{"compound": "0.5 ML O(3-fold hollow)/Mo(110)-(2×1)", "system": "C atom (bonded to 3 H and N; one of 3 alike) of intact adsorbed NMe3, areal coverage of 0.89 per square nanometer", "method": "r2SCAN+rVV10", "minimum C–H bond length [Å]": 1.09, "longest C–H bond length [Å]": 1.10, "C-N bond distance [Å]": 1.47, "height z (z = 0 at the top heavy atom of the adsorbate-free surface) [Å]": 2.0}